Within RPBE, a single C atom adsorbed on clean orthorhombic NiSi(010) (Pnma axes, b shortest) (remark: the same calculation in r2SCAN+rVV10 missed its lab check on barriers; the thin slab distorts; the surface is metastable, as it has a lower form) is found to have a hopping diffusion barrier in the second easiest direction of 1.470 eV. a lone W atom adsorbed on Cu(110) with both in-plane lattice constants expanded by 1.5% was studied in r2SCAN+rVV10 (remark: not checked against measurements; the adatom is metastable, as it's lower once it enters or rearranges the surface; functionals disagree on its spin), where its hopping diffusion barrier in the second easiest direction equals 1.738 eV and its barrier for exchange with a surface atom equals 0.125 eV.